{"compound": "orthorhombic ordered In0.5Al0.5P0.5As0.5", "space_group": "#25", "system": "at 6 GPa", "method": "GLLB-SC", "average electron effective mass [mₑ]": 0.31}